{"compound": "TiHfSrBaO6", "space_group": "Pmmm", "method": "PBE", "mean electronic dielectric constant ε_∞": 5.375, "static refractive index n(0) averaged over directions": 2.318}
{"compound": "ZnTiTe4", "space_group": "P2/m", "method": "PBEsol", "enthalpy of formation [eV per atom]": -0.3}
{"compound": "1T-PtSe2", "method": "vdW-DF-C09", "N(E) within ~0.2 eV of E_F [states/eV per atom]": 0.226, "Fermi-surface average of v_F [10⁵ m/s]": 4.069}
{"compound": "In4PAs2Sb", "space_group": "P3m1", "system": "neutral As on the Sb site (AsSb), 32-atom cell", "method": "r2SCAN", "calculated HOMO-LUMO gap [eV]": 0.000}
{"compound": "CaCdI4", "space_group": "P2/m", "system": "sheet, 3 layers", "method": "PBE+D3(BJ)", "harmonic mean of the directional hole effective masses [m₀]": 0.801}
{"compound": "In3NAs2", "space_group": "P3m1", "system": "S substitutional on N (SN), 1 in 4", "method": "r2SCAN", "cell length a [angstrom]": 4.157, "lattice parameter c [angstrom]": 10.04, "mean dopant-site bond length (CN = 4) [angstrom]": 2.746, "change in cell volume per atom [%]": 4.825}
{"compound": "AlScN2", "space_group": "P4/mmm", "method": "r2SCAN", "remark": "doubtful: it includes the strain energy of another functional's geometry", "enthalpy of formation [eV per atom]": -1.6}
{"compound": "NiPdSi2", "space_group": "Pmn21", "system": "(100) slab, 5.1 Å film", "method": "r2SCAN", "surface formation energy [J m⁻²]": 1.6}